At the r2SCAN level, rhombohedral In$_2$Ni$_3$Te$_2$ (R-3m, #166) shows a modulus of rigidity of 31.3 GPa, a Young's modulus E of 81.5 GPa, a transverse contraction ratio of 0.30, a mass per unit volume of 8.16 g/cm^3, a bulk modulus of 67.8 GPa and a universal elastic anisotropy (A$_U$) of 1.6.

At the r2SCAN+U level, trigonal ZrFeSbO$_6$ (P312, #149) shows a modulus of rigidity of 104 GPa, a Young's modulus E of 266 GPa, a transverse contraction ratio of 0.28, a mass per unit volume of 5.82 g/cm^3, a bulk modulus of 204 GPa and a universal elastic anisotropy (A$_U$) of 0.42.

At the r2SCAN level, cubic RuCoMgGe (F-43m, #216) shows a modulus of rigidity of 87.5 GPa, a Young's modulus E of 221 GPa, a transverse contraction ratio of 0.26, a mass per unit volume of 8.14 g/cm^3, a bulk modulus of 154 GPa and a universal elastic anisotropy (A$_U$) of 0.03.

Experimentally, Al3Hf2 (Fdd2) has a density of 8.036 g/cm³ (X-ray). According to r2SCAN, tetragonal Al$_3$Hf$_2$ (P4/m, #83) has a modulus of rigidity of 82.1 GPa, a Young's modulus E of 199 GPa, a transverse contraction ratio of 0.21, a mass per unit volume of 8.08 g/cm^3, a bulk modulus of 114 GPa and a universal elastic anisotropy (A$_U$) of 0.33.